Simulation summary

Calculations on La6As2P3S in C2/m with r2SCAN+rVV10 yield a S quadrupolar coupling constant C_Q (absolute value) of 1.00 MHz and a highest S NQR frequency of 0.540 MHz.
With r2SCAN+rVV10, we obtain for Fr4O5Te in I4 a formation energy per atom of -1.54 eV atom⁻¹.
With r2SCAN+U, we obtain for Rb2KMoF6 in Fm-3m an avg. Bader charge (Rb) of 0.92 e, an avg. Bader charge (K) of 0.88 e, an avg. Bader charge (Mo) of 2.14 e and an avg. Bader charge (F) of -0.81 e.
Calculations on La3Zn9Ga2 intermetallic in Immm with r2SCAN meta-GGA yield an electronic DOS at the Fermi energy of 0.54 per eV per atom.